DFT results

crystal, symmetry, case, functional, remark, result, measured
TiCu5As, "P4/mmm, tetragonal", on the lattice of TiNi5As, HSE06, -, computed energy band gap 0.00 eV, -
Ag5Cu3, "I4mm, tetragonal", -2% uniaxial strain along [100], HSE06, -, computed energy band gap 0.00 eV, -
Fe3Si, Fm-3m, -3% uniaxial strain along [111], PBEsol, -, net spin moment 1.13 μB/atom, "unstrained Fe3Si (D0_3, Fm-3m): saturation moment per atom = 1.27 μB (6.5 K, bulk, prepared at 800 C)"
SrMnCl4, "P2/m, monoclinic", -, r2SCAN, doubtful: it includes the strain energy of another functional's geometry, enthalpy of formation -2.13 eV per atom, -